First-principles data

Formula; Symmetry; System; Functional; Remark; Magnetic moment per atom [μB/atom]
TaCrAlC; P-6m2; -; HSE12s; -; 0.60
VPt₂S₄Te₂; #12; atomically thin sheet, 1 monolayer; HSE06+D3(BJ); doubtful; 0.14
VSn₂PtS₈; #8; atomically thin sheet, 1 monolayer; HSE06+D3(BJ); -; 0.08
CoPt₂Cu(112̄0) slab; #160; film thickness 4.0 Å; PBEsol; -; 0.72
La₅RuTe₄; -; (001) slab, around 10 Å in thickness, indices relative to the ordered structure's axes, outermost Ru exchanged for Ti; r2SCAN; -; 0.42
Fe4ZnGa; C2/m; -; PBEsol; -; 1.46
Ni12AlAgCu2; P-1; -; HSE06; -; 0.58
CsGdTe₄(100) slab; #125; film thickness 13.5 Å; HSE06; -; 1.17
RuAgCu₂(112̄0) slab; #156; film thickness 5.3 Å; PBEsol; -; 0.00
Fr₂NaFeCl₆; #225; -; PBEsol; -; 0.50
VSnS2Se2; P2/m; sheet, 2 layers; rev-vdW-DF2; doubtful: the cells may differ in a second way, such as a distortion that only some of them made, so their differences needn't come from the stated change; 0.13
RbMnVCl₆; #149; -; LDA; -; 0.78
Hf₈FeCoZn₂; #139; -; GAM; -; 0.09
Fe₃Ni₄Ga(100) slab; #139; film thickness 3.5 Å; r2SCAN; -; 1.45
MnIr₄(001) slab; #87; film thickness 3.8 Å; BLYP; "not the ground state; doubtful"; 0.73
Fe₃Si₄(010) slab; #12; film thickness 7.2 Å; PBEsol; -; 0.37